We ran r2SCAN on Ti6TaAlC4 (space group P-6m2) and found that its electronic DOS in a window of about ±0.4 eV centered on the Fermi energy is 0.452 states/eV per atom.
When NaTlS (space group P3m1) is calculated with HLE17, the electron band mass is 0.31 m_e.